compound  case  theory  remark  result
Ga- and Ta-codoped o-ZrO₂ (Pca2₁), Ga at 3.12% and Ta at 3.12% of the cation sublattice  no applied stress, Zr₃₀GaTaO₆₄ quasirandom supercell (one configuration), homogeneous reversal via polar-spacer layer interchange  r2SCAN+rVV10  this method missed its lab check; another path to the same state is lower; real films switch at far lower fields  intrinsic switching field from the maximum slope of the energy path, forward 13.2 MV/cm; backward intrinsic coercive field (maximum-slope estimate from the switching path) 13.2 MV/cm
β-Si₃N₄(0001) slab terminated by 6.0 NH₂ and 6.0 NH per square nanometer of surface  N atom (in C2H11AlHfN3; bonded to 2 H and Hf; accepting an H bond from N) of the adsorbed product of the step Hf-N-H* + AlMe3 → Hf-N-AlMe2* + CH4 (earlier: HfCl4 binds at N-H and loses Cl as HCl, then NH3 replaces the grafted group's Cl with NH2, releasing HCl (three times)), θ = 0.67 nm⁻²  r2SCAN ΔSCF on r2SCAN+rVV10 geometries  its lab check passed, but had no case like this; the product may have lower forms  binding energy E_b of the nitrogen 1s level with respect to the vacuum level of the surface without adsorbates (calibrated to one measured line) 400.69 eV; N 1s core-level shift with respect to the substrate line 0.27 eV; N 1s BE shift from the substrate line (initial-state part only) -0.49 eV; final-state contribution to the N 1s core-level shift relative to the substrate peak 0.76 eV
lone copper adatom on a pseudomorphic Rh monolayer film on Ir(111)  -  transition-state theory on PBEsol with r2SCAN+rVV10's prefactor  not checked against measurements; the added element's arrangement is assumed; only a scale, as the barrier is under 3 kT  k_hop per path along the easiest direction (T = 250 °C) 1.1e+11 s⁻¹; k_hop per path along the easiest direction (T = 400 °C) 2.1e+11 s⁻¹
gas-phase dissociation Sn(nBu)Cl3 → Sn(nBu)Cl2 + Cl  -  PBE0-D3(BJ)//ωB97X-D3(BJ)  not checked against measurements  BDE(0 K) 3.72 eV
a-SiO₂ slab with 4.1 surface OH per nm²  reaction Ru(tmm)(CO)3 → Ru(tmm)(CO)2* + CO (Ru(tmm)(CO)3 = tricarbonyl(trimethylenemethane)ruthenium) at a full inhibitor layer of HCOOH (bound by HCOOH + OH* → CHO2* + H2O; 4.1 per nm²), 1.45 nm² periodic slab, gas held at 10 Pa  transition-state theory on HSE06-D3(BJ)//r2SCAN+rVV10  not checked against measurements; an unconfirmed saddle; one patch of a glass that a learned potential made; the separated products may be too high; the slab has a lower form; with estimated vibrations  base-10 logarithm of the per-site net rate in s⁻¹ at 150 °C, assuming no competing reactions -17.2; base-10 logarithm of the per-site net rate in s⁻¹ at 250 °C, assuming no competing reactions -14.3; base-10 logarithm of the per-site net rate in s⁻¹ at 350 °C, assuming no competing reactions -12.2
amorphous Ga2O3  H atom (neighbours Ga at 1.79 Å (which has 4 O); nearest O at 1.94 and 2.21 Å) at interstitial H (charge 0; as H on metal; nearest metals Ga at 1.8 Å, Ga at 2.5 Å, Ga at 2.5 Å, Ga at 2.8 Å and Ga at 3.0 Å)  LAK on r2SCAN geometries  a learned potential made the glass; this form is never the stable one in HSE06  N_s↑ − N_s↓ in the atom's PAW sphere 0.246 electrons
the reaction Sc(acac)2* + H* → Sc(acac)* + Hacac* on Al/Sc-terminated Al3Sc(111)  Hacac: acetylacetone (enol), acac: acetylacetonate  RPBE//rev-vdW-DF2  the saddle is only one stage's, and another may be higher; the barrier may be too low, as DFT didn't follow the whole path; DFT didn't follow the whole path; the saddle is mainly another motion than the bond's breaking  activation energy relative to the separately adsorbed reactants 1.68 eV
am-InGaZnO₄  Ga atom (bonded to 4 O; 3.40 Å from the defect) at an O vacancy holding one H (charge +1; as H on metal; the missing O was bonded to 2 In and 1 Zn; nearest metals In at 2.0 Å, In at 2.2 Å, Zn at 2.6 Å, Ga at 3.4 Å and Ga at 3.6 Å)  HSE06 on r2SCAN geometries  such values missed their lab check; a learned potential made the glass; includes a lasting rearrangement of the glass; the sign means little, as η is near 1  ⁷¹Ga QCC (C_Q) -15.3 MHz
a-HfO₂ slab with 6.7 surface OH per nm²  bis(ethylcyclopentadienyl)ruthenium adsorbed on a full inhibitor layer of acetic acid (bound by AcOH + OH* → C2H3O2* + H2O; 6.7 per nm²), less one molecule per cell,, 1.19 nm² periodic slab, gas held at 10 Pa  transition-state theory on rev-vdW-DF2//r2SCAN+rVV10  not checked against measurements; one patch of a glass that a learned potential made; with estimated vibrations  common logarithm of the fraction of sites occupied by the intact molecule at equilibrium at 250 °C, disregarding reactions -9.4
freestanding (11-20)-oriented α-Al₂O₃ (corundum structure, R-3c) film 6 cation layers thick  reference cell for hkl: 4.8 × 4.8 × 13.0 Å, adsorbate loading per face: 1 H₂O per 36 Å²  r2SCAN+rVV10  not checked against measurements  percent change in the distance between cation planes 1 and 2 with respect to the bulk (counting inward from each surface and averaging the two) -0.4 %; percent change in the distance between cation planes 2 and 3 with respect to the bulk (counting inward from each surface and averaging the two) 0.0 %; percent change in the distance between cation planes 3 and 4 with respect to the bulk (counting inward from each surface and averaging the two) 0.1 %
CsCl-type IrAl Σ19 (331)[1-10] symmetric tilt grain boundary  -  r2SCAN  not checked against measurements  work of separation into two free surfaces 3.04 J m⁻²
CaTiO₃ (perovskite, 8 f.u. cell, 5 Hf in place of Ti)  one SQS supercell relaxed to zero stress, P1 symmetry, pseudocubic a ≤ b ≤ c  PBEsol on r2SCAN+rVV10 geometries  not checked against measurements  average Born effective charge of Hf along the a axis 6.04 e; ⟨Z*_bb⟩ of Hf 5.69 e; average Born effective charge of Hf along the c axis 5.78 e; average Born effective charge of O along the a axis -2.81 e; ⟨Z*_bb⟩ of O -2.72 e; average Born effective charge of O along the c axis -2.75 e